{"formula": "Pca2_1 ZrO2 (100) slab in vacuum (2 cation layers)", "case": "polarization along c, H2O adsorbed on both sides, 2 per side per 26 Å² surface cell", "xc": "LDA on r2SCAN+rVV10 geometries", "remark": "the same calculation in r2SCAN+rVV10 missed its lab check; rough, as the bare film leaves this phase", "adsorption energy per H2O relative to the bare film (negative if favorable) [eV]": -1.629}
{"formula": "Pca2_1 Hf0.5Zr0.5O2 (011) slab in vacuum (8 cation layers)", "case": "polar axis: c, cation order: alternating Hf/Zr planes, cell: 1×2 (75 Å²), positive face: 3 F⁻ added per cell, negative face: 3 O replaced with F per cell", "xc": "one-shot HSE06 on r2SCAN+rVV10 orbitals and geometries", "remark": "not checked against measurements; includes the effect of the field from its faces' net charge; rough, as the bare film leaves this phase", "ΔE per added surface charge pair vs. the bare slab (HF consumed, H2O released, ΔE < 0 is favorable) [eV]": -1.846}
{"formula": "Pca2_1 HfO2 (011) slab in vacuum (8 cation layers)", "case": "polarized along c, with OH⁻ and H⁺ bound to the positive and negative surfaces respectively, each at a coverage of 2 per 37 Å²", "xc": "one-shot HSE06 on r2SCAN+rVV10 orbitals and geometries", "remark": "not checked against measurements; includes the effect of the field from its faces' net charge; it may have no barrier to the lower form; rough, as the bare film leaves this phase; only metastable", "ΔE per surface charge pair added by H2O uptake, vs. the bare slab (negative if favorable) [eV]": -0.448}